Computed values

tetragonal Mg₂SeTe in #122 by revTPSS → calculated smallest direct gap 2.601 eV
trigonal CsHNaP in #156 by GW (G0W0 from HSE06) → calculated smallest direct gap 2.882 eV
alpha-gallium(III) oxide, under biaxial strain of +3% in the (101̄0) plane by revTPSS → calculated smallest direct gap 2.493 eV [experimental value: unstrained Ga2O3 (corundum, R-3c): smallest direct gap = 5.32 eV]
rhombohedral Na₂O₆SiTe in #146 by DFT-LDA → calculated smallest direct gap 3.494 eV